m-HfO2, O-site C adjacent to Hf-site Nb (CO–NbHf), most stable configuration of each charge state
functional: r2SCAN meta-GGA
remark: its two charges lie on unlike sites or axes; not checked against measurements
transition level above valence band (+2/-1): 1.87 eV
pressure coefficient of the transition level's height above the valence band (+2/-1): 6 meV/GPa
pressure coefficient of the transition level's depth below the conduction band (+2/-1): 0 meV/GPa

hydroxylated α-Al2O3(0001) termination with 15.3 μ-OH/nm², Al atom (in AlBr2; bonded to 2 Br, and to 3 O of the surface) of the adsorbed product of the step O-H* + AlBr3 → O-AlBr2* + HBr, surface coverage 0.73 nm⁻²
functional: PBEsol ΔSCF on r²SCAN+rVV10 geometries
remark: its lab check passed, but had no case like this; the product may have lower forms
core-level Al 2p3/2 binding-energy shift (relative to the substrate's own line): 1.12 eV

the aqueous cleavage of the Si-H bond of Si(SiH3)3-H (a cluster model of silicon) by water, 6 further explicit waters, in pure water, direct path with no adduct
functional: LC-ωPBE-D3(BJ)/SMD//B3LYP-D4
remark: this method missed its lab check
Gibbs energy barrier at 25 °C (largest rise from the reactants or any minimum reached first): 138.5 kJ/mol
log10 of the Eyring rate per bond in s⁻¹ (25 °C, in pure water): -11.5

amorphous InZnO_x (In/Zn = 1/1), O atom (neighbours Zn at 1.92 Å (which has 4 O), In at 2.09 Å (6 O), In at 2.13 Å (5 O)), defect-free quenched configuration #7, spectral broadening 1 eV, measured ZnO peak used as the energy calibration standard
functional: LAK with a full core hole on r²SCAN geometries
remark: such values missed their lab check; a learned potential made the glass
onset of the O K-edge absorption (where the cross-section reaches 0.25 Mb): 531.20 eV
centroid of the O K-edge absorption (over 528 to 548 eV): 538.40 eV
peak energy of the O K-edge absorption (1st of 3 peaks): 533.1 eV
peak energy of the O K-edge absorption (2nd of 3 peaks): 536.2 eV
peak energy of the O K-edge absorption (3rd of 3 peaks): 543.4 eV

WF6 adsorption on AlN(0001) with F coverage of three quarters relative to the top Al atoms, associative (non-dissociative) adsorption at 1.00 nm⁻²
functional: r²SCAN+rVV10
remark: the slab has an unscreened polarization field; a bond of the surface opens
net Bader charge on the adsorbate: -0.13 e
vacuum level shift on adsorption: 0.17 eV

acidic Si–O hydrolysis (cluster: Si(GeH3)3-OH, model for: SiGe, etchant: aq. H3O⁺), 3 extra explicit H2O, [etchant] = 1 M, associative pathway
functional: ωB97M-V/SMD//B3LYP-D4
remark: this method missed its lab check; the change with temperature is unreliable; probably too high, as the hydronium must stay beside the bond
Gibbs energy barrier at 80 °C (largest rise from the reactants or any minimum reached first): 71.9 kJ/mol
log10 of the Eyring rate per bond in s⁻¹ (80 °C, 1 mol/L of etchant): 2.2
Gibbs energy barrier at 160 °C (largest rise from the reactants or any minimum reached first): 86.3 kJ/mol
log10 of the Eyring rate per bond in s⁻¹ (160 °C, 1 mol/L of etchant): 2.6

Si (Fd-3m, cubic), ordered alloy with Se substituting for 1 of 16 Si atoms, neutral Si15Se supercell, space group R3m
functional: r2SCAN meta-GGA
remark: a metastable form, as the cell has a lower one with no load
mean lattice constant a (of the host's cell): 5.459 Å
mean cell angle α (of the host's cell): 89.36 degrees
mean cell angle β (of the host's cell): 89.36 degrees
mean cell angle γ (of the host's cell): 89.36 degrees

clean RuAl(110) surface, C atom (bonded to H, 2 C and Ru, and to Ru of the surface) of intact adsorbed (2,4-dimethylpentadienyl)(ethylcyclopentadienyl)ruthenium, surface coverage 1.00 nm⁻²
functional: r²SCAN on r²SCAN+rVV10 geometries
remark: partly dissociated, with a bond stretched by over 18%
Bader charge of C (ground state): -0.28 e
Bader charge of C (with the core hole, counting its charge): -1.20 e
adsorbate's gain of Bader electrons with the core hole (which overstates the charge transfer): 0.83

α-quartz O2Si (P3221, trigonal), Si-site As adjacent to Si-site Hf (AsSi–HfSi), charge 0, spin 1/2, about C1 symmetry, nucleus: O with 1 Si at 1.63 Å, 1 As at 1.86 Å and 1 Hf at 2.84 Å, 1.86 Å from the atom with the most spin
functional: HSE06 hybrid DFT
remark: this charge is never the stable one
isotropic ¹⁷O hyperfine coupling a: -125 MHz
axial ¹⁷O hyperfine coupling b (A∥ = a + 2b): -38.8 MHz
quadrupole coupling eQVzz/h of ¹⁷O: -5.78 MHz
field-gradient asymmetry η: 0.76
net spin on the atom (in its Voronoi cell): 0.226 electrons
net s spin on the atom (in its PAW sphere): 0.015 electrons

Zr (P63/mmc, hexagonal), F hopping between interstitial positions, direction of maximum diffusivity, only weakly anisotropic, in 1 bar HF + 1 bar H2, extrapolated from the dilute limit ignoring compound formation
functional: PBEsol + harmonic transition-state theory on rescaled r²SCAN geometries and vibrations
remark: not checked against measurements; beyond the dilute limit, so only a formal value
log10 of the permeability in atoms/(m s) (100 °C): 15.2
log10 of the permeability in atoms/(m s) (400 °C): 16.4
log10 of the permeability in atoms/(m s) (800 °C): 17.0

β-Si3N4(0001) surface with 6.0 Si-H and 6.0 NH groups per nm², etch step (*N)2(*NH)SiH + HF(g) + HF(g) → (*N)2(*NH)SiF + HF(g) + H2(g) (HF replacing H, with a second HF as the proton's relay), 1.50 nm² supercell
functional: HSE06-D3(BJ)//r²SCAN+rVV10 with a ωB97M-V cluster correction
remark: r2SCAN+rVV10 missed its lab check on barriers
activation barrier (from the adsorbed state): 1.77 eV
transition-state energy (relative to the separated reactants): 0.90 eV
reverse barrier (from the adsorbed products): 2.85 eV

B2Ta (P6/mmm, hexagonal), Hf diffusion by exchange with a vacancy, occupying the Ta lattice site, associated with a missing Ta atom
functional: optB86b-vdW on r²SCAN geometries
remark: not checked against measurements; activation energies built on it missed their lab check
migration barrier (within the (001) plane): 6.36 eV
upper bound on the migration barrier (in all three dimensions): 9.11 eV
top of the highest hop in which the guest moves (above the lowest guest-vacancy pair): 6.36 eV

amorphous In-Ga oxide (In:Ga = 1:1), O atom (neighbours Ga at 1.83 Å (which has 4 O), Ga at 1.90 Å (4 O), In at 2.13 Å (6 O)), defect-free, quenched sample 6
functional: r²SCAN ΔSCF
remark: not checked against measurements; a learned potential made the glass
core-level O 1s binding-energy shift (relative to its element's mean in the defect-free film): 0.14 eV

HCOOH(ads) → CHOH(ads) + O(ads) on Ru(10-15) at a CO precoverage of 8.9 nm⁻², 1.35 nm² surface supercell
functional: harmonic transition-state theory on r²SCAN+rVV10//rev-vdW-DF2
remark: the same calculation in rev-vdW-DF2 missed its lab check on clean surfaces' barriers; the barrier may be too high, as the path starts above the reactants' lowest state; the layer rearranges into a higher form than its reference, and a lower one may exist; the search may have missed a lower arrangement of the layer
log10 of the reaction probability per collision from the gas (300 °C, if the layer doesn't block it): -5.0

thermal ALD of Rh on Rh(100) from [RhCl(CO)2]2, then B2H6, doses: 10 Pa for 2 s then 100 Pa for 10 s, with 5 s purges
functional: a mean-field microkinetic model on rev-vdW-DF2 (worse than guessing on published processes)
remark: this model missed its lab check; the model has no sink for the precursor's carbon, so any that stays limits growth; saturation is unsure, as dense layers rebuild the surface; rests on which adsorbates are assumed to crowd each other; the film may be impure
lowest temperature of the ALD window (scanned from 50 to 400 °C): 100 °C

bare m-ZrO2(-111) surface, surface Zr atom (bonded to 5 O, and to O of the adsorbate; 1.1 Å below the adsorbate-free surface's top heavy atom) beside intact adsorbed EtCOOH, surface coverage 0.75 nm⁻²
functional: r²SCAN ΔSCF on r²SCAN+rVV10 geometries
remark: its lab check passed, but had no case like this; its calibration, in a metal, may not carry over; at best metastable, as a reacted form is lower; a bond of the surface opens; less sure for a transition metal in a compound
core-level Zr 3d5/2 binding energy (from the vacuum level of the adsorbate-free surface, calibrated to one measured line): 186.62 eV

thermal ALD of CuAl on Al/Cu-terminated η2-CuAl(001) (axes b < c < a) from Cu(hfac)2, then Al(CH3)3, doses: 10 Pa for 2 s then 100 Pa for 10 s, with 5 s purges, hfac: hexafluoroacetylacetonate
functional: a mean-field microkinetic model on r²SCAN+rVV10//rev-vdW-DF2 (worse than guessing on published processes)
remark: this model missed its lab check; the precursor already loosens a ligand as it lands; the model has no sink for the precursor's carbon, so any that stays limits growth; saturation is unsure, as dense layers rebuild the surface; no growth of CuAl, with solid Al2O3 favoured; that may be false, as this functional puts deposition too far uphill; the co-reactant alone keeps depositing its own metal
net Al growth per cycle (300 °C): 0.00 atoms/nm²
net Cu growth per cycle (300 °C): 0.00 atoms/nm²

hydroxylated β-Ga2O3(010), with 5.8 terminal OH and 5.8 bridging OH per nm², reaction O-Sn(OMe)3* + H2O → O-Sn(OH)(OMe)2* + MeOH (co-reactant's ligand exchange; following O-H* + Sn(OMe)4 → O-Sn(OMe)3* + MeOH; the grafted Sn is bonded to two O and one OH of the surface), 1.37 nm² cell
functional: HSE06-D3(BJ)//r²SCAN+rVV10
remark: not checked against measurements
adsorption energy before reaction (negative if bound): -0.67 eV
reaction energy (from the separated reactants to the separated products): -0.05 eV
reaction energy (from the separated reactants to the adsorbed products, before desorption): -0.41 eV
desorption energy of the gaseous product: 0.36 eV

Ge4SSe3 (P-1, triclinic), Ge-site Mo (MoGe), chemically ordered alloy, 2i lattice site, coordination shell of 1 S and 2 Se with mean radius 2.53 Å
functional: r²SCAN+rVV10
remark: the spin is unsure
unpaired electrons (charge +1): 3
unpaired electrons (charge 0): 2
unpaired electrons (charge -1): 1
unpaired electrons (charge -2): 0.0
local moment on the Mo atom (charge +1, in its PAW sphere): 2.38 μB
local moment on the Mo atom (charge 0, in its PAW sphere): 1.74 μB

GaN with dual cation substitution by Mg (8.33%) and Ta (4.17%) in the layered-hexagonal (h-BN-type) phase, layers held planar, cell and ions relaxed to zero stress, single Ga42Mg4Ta2N48 SQS cell
functional: r²SCAN+rVV10
remark: not checked against measurements
energy relative to the wurtzite phase: 391.1 meV per formula unit

Zn2SnO4 (P4122) with Ga on 3.12% of the Zn sites (7.7×10²⁰ cm⁻³), periodic array of neutral dopants, site beside 6 O, at the undoped r2SCAN lattice, a competing form, moved to the site beside 4 O, site symmetry 2
functional: r2SCAN meta-GGA
remark: not checked against measurements
energy relative to the preferred form with site symmetry 2: 0.26 eV
mean nearest-neighbor distance of Ga: 1.893 Å
shortest nearest-neighbor distance of Ga: 1.878 Å
longest nearest-neighbor distance of Ga: 1.908 Å
displacement of Ga from the lattice site: 0.01 Å

W (Im-3m, cubic), Mo solute atom at the (110) surface, unreconstructed vicinal (5 4 -1) surface, steps along [1-11], terrace width 11.6 Å, one Mo atom per 8.2 Å of step length
functional: RPBE on rescaled PBEsol geometries
remark: the same calculation in r2SCAN+rVV10 missed its lab check
binding energy to the step (from its best terrace site to its best step site, positive if it gathers at steps): 0.16 eV
change in the step energy per length (on moving the Mo from the terrace to the step): -19 meV/Å
log10 of the ratio of its best step site's occupancy to its best terrace site's (dilute Boltzmann estimate at 25 °C): 2.6
log10 of the ratio of its best step site's occupancy to its best terrace site's (dilute Boltzmann estimate at 200 °C): 1.7
log10 of the ratio of its best step site's occupancy to its best terrace site's (dilute Boltzmann estimate at 400 °C): 1.2

4H-SiC (P63mc), Os on Si's site, 4H polytype, charge +2, spin 1, on the quasi-cubic site of Si, about C3v symmetry, nucleus: C with 3 Si at 1.92 to 1.94 Å and 1 Os at 1.94 Å, 1.94 Å from the atom with the most spin, mean of 3 alike
functional: HSE06 hybrid DFT
isotropic ¹³C hyperfine coupling a: -9.79 MHz
axial ¹³C hyperfine coupling b (A∥ = a + 2b): -2.08 MHz
net spin on the atom (in its Voronoi cell): 0.065 electrons
net s spin on the atom (in its PAW sphere): -0.002 electrons
net p spin on the atom (in its PAW sphere): 0.020 electrons

Y-doped polar orthorhombic Hf0.5Zr0.5O2 (Pca2₁) with Y on 12.5% of cation sites and charge-compensating vacancies on 3.12% of O sites, uniform cation-plane-crossing switching path through Pbcm (oxygen crosses), (111) film, ε_biax = +2%, one quasirandom Hf14Zr14Y4O62 cell
functional: r²SCAN+rVV10
remark: this method missed its lab check; the polar phase is strongly distorted; real films switch at far lower fields
intrinsic coercive field from the path's steepest slope (forward): 22.9 MV/cm
intrinsic coercive field from the path's steepest slope (backward): 24.3 MV/cm

Si–N scission of a water-solvated silicon nitride cluster (Si(NH2)2F-N(SiH3)2) by H3PO4 in combination with the H3O⁺ cation, microsolvated by 3 additional H2O, c(preassociated etchant) = 1 mol/L, associative path
functional: LC-ωPBE-D3(BJ)/SMD//B3LYP-D4
remark: this method missed its lab check
Gibbs energy of the reactant complex relative to the separated reactants (25 °C): -8.8 kJ/mol
Gibbs energy of the first intermediate relative to the separated reactants (adduct, 25 °C): -35.7 kJ/mol
Gibbs energy of the second transition state relative to the separated reactants (H transfer, 25 °C): -38.1 kJ/mol
Gibbs energy of the second intermediate relative to the separated reactants (adduct, 25 °C): -71.1 kJ/mol
Gibbs energy of the third intermediate relative to the separated reactants (adduct, 25 °C): -97.0 kJ/mol
Gibbs energy of the fourth intermediate relative to the separated reactants (adduct, 25 °C): -94.1 kJ/mol

amorphous In-Ga-Zn oxide (In:Ga:Zn = 10:1:1), O atom (neighbours In at 2.14 Å (which has 5 O), In at 2.15 Å (5 O), In at 2.26 Å (6 O), In at 2.40 Å (5 O); 2.37 Å from the defect) at an O vacancy (charge +2; the missing O was bonded to 4 In; nearest metals In at 2.1 Å, In at 2.2 Å, In at 2.5 Å, In at 2.6 Å and Zn at 3.4 Å), 1 eV broadening, energy scale calibrated to ZnO's measured peak
functional: r²SCAN with half a core hole
remark: not checked against measurements; a learned potential made the glass
peak cross-section of the O K-edge absorption (1st of 3 peaks): 1.14 Mb
peak cross-section of the O K-edge absorption (2nd of 3 peaks): 0.89 Mb
peak cross-section of the O K-edge absorption (3rd of 3 peaks): 0.45 Mb

rock-salt PbSe (Fm-3m), P on Se's site, with the pure elements as reservoirs
functional: rev-vdW-DF2 with HSE06 band edges
remark: not checked against measurements
formation energy with Fermi level in mid gap: 1.35 eV
most stable charge with Fermi level in mid gap: -1 e

SH/H-terminated Ge(100)-(2×1) (one of each per dimer, all SH on the same side of the dimer row), Cl atom (in ClMoO2; bonded to Mo) of the adsorbed product of the step S-H* + MoO2Cl2 → S-MoO2Cl* + HCl, surface coverage 0.78 nm⁻²
functional: PBEsol ΔSCF on r²SCAN+rVV10 geometries
remark: its lab check passed, but had no case like this; the product may have lower forms; less sure, as electrons probably drifted into a level that the hole pulls down
core-level Cl 2p3/2 binding energy (from the vacuum level of the adsorbate-free surface, calibrated to one measured line): 204.14 eV

amorphous In-Ga-Zn oxide (In:Ga:Zn = 1:4:1), Zn atom (bonded to 5 O and 1 H; to 5 O without the defect; 1.80 Å from the defect) at interstitial H (charge -1; as H on metal; nearest metals Ga at 1.6 Å, Zn at 1.8 Å, Ga at 2.8 Å, Ga at 2.9 Å and In at 3.1 Å)
functional: r2SCAN meta-GGA
remark: such values missed their lab check; a learned potential made the glass; usually not the lowest form at this charge; includes a lasting rearrangement of the glass
quadrupole coupling C_Q of ⁶⁷Zn: 11.1 MHz
field-gradient asymmetry η: 0.31

C substituting for O, with H added, near the a-SiO2/a-InGaZnO4 interface, at a depth of 6.4 Å in amorphous InGaZnO4 from interface 2
functional: r2SCAN meta-GGA
remark: one site in one model; one charge is only metastable; the glass itself may hold the carrier; includes a wider rearrangement of the stack; an unsure charge correction; its depth differs with its charge; the same calculation in HSE06 missed its lab check
transition level above valence band of amorphous InGaZnO4 (+6/+5): -0.73 eV
transition level above valence band of amorphous InGaZnO4 (+5/+3): 1.95 eV

reaction Al(CH3CH(CH2)CH3)2(Me-amd)* → Al(CH3CH(CH2)CH3)2* + Me-amd* on Al-terminated Ni2Al3(10-11), Me-amd: N,N'-dimethylacetamidinate
functional: RPBE//rev-vdW-DF2
activation barrier from the adsorbed reactant: 0.19 eV
energy of the transition state relative to the gas-phase reactant: -0.11 eV

amorphous InGaZnO4 with 6.9 OH per nm², band of the Zr-Cl stretch of Cl bonded to Zr (one mode per cell) at the reacting site before the step O-ZrCl3* + H2O → O-ZrCl2(OH)* + HCl (earlier: ZrCl4 binds at O-H and loses Cl as HCl), 1.2 nm² cell
functional: DFT (PBEsol)
remark: not checked against measurements; one small patch, and a learned potential made the glass; other bonds also changed, which the equation doesn't show
infrared intensity (per cell, field normal to the surface): 48 km/mol